Simulation summary

When the etch step (*Si)3Si• + COF2(g) → (*Si)3SiF + COF(g) (the dangling bond taking F from COF2) on Si(111), with one H on each top Si atom (1.15 nm² cell) is calculated with transition-state theory on r²SCAN+rVV10 (remark: this method missed its lab check on barriers; a lower path may exist; semilocal DFT tends to lower or remove radicals' barriers), the log₁₀[r(1 Torr, 25 °C)/s⁻¹] for reaction from the gas phase (r per free site) is -12.0, the log₁₀[r(1 Torr, 250 °C)/s⁻¹] for reaction from the gas phase (r per free site) is -5.6, the log₁₀[r(1 Torr, 600 °C)/s⁻¹] for reaction from the gas phase (r per free site) is -1.9, the log10(k/s⁻¹) for barrier crossing from the adsorbed state at 25 °C is -4.2 and the log10(k/s⁻¹) for barrier crossing from the adsorbed state at 250 °C is 3.2.
We ran transition-state theory on HSE06-D3(BJ)//r²SCAN+rVV10 on the reaction O-SiH2(NEt2)* + NH2 → O-SiH(NEt2)* + NH3 (hydrogen abstraction by a radical; following O-H* + SiH2(NEt2)2 → O-SiH2(NEt2)* + HNEt2; the grafted Si is bonded to one O of the surface) on α-cristobalite SiO2(101) at a hydroxyl coverage of 4.9 nm⁻² (one OH per silanol Si) (1.63 nm² surface cell) (remark: not checked against measurements; depends by tenths of an eV on whether the radical is hydrogen-bonded; depends on whether the radical takes a hydrogen bond) and found that its log10 of the pseudo-first-order rate constant (s⁻¹) for reaction of a free site with the gas at 1 Torr and 200 °C is 4.6, its log10 of the pseudo-first-order rate constant (s⁻¹) for reaction of a free site with the gas at 1 Torr and 300 °C is 4.2, its log10 of the pseudo-first-order rate constant (s⁻¹) for reaction of a free site with the gas at 1 Torr and 400 °C is 3.9, its log10(k/s⁻¹) from the adsorbed state at 100 °C is 11.0, its log10(k/s⁻¹) from the adsorbed state at 200 °C is 11.2 and its log10(k/s⁻¹) from the adsorbed state at 300 °C is 11.3.